crystal  space group  system  method  computed lowest direct bandgap [eV]
Li3Ba2TaN4(001) surface  #15  slab thickness = 4.8 Å  GW (G0W0 from PBEsol)  2.485
In2GaP2Sb(010) surface  #8  slab thickness = 6.3 Å  HSE06  1.374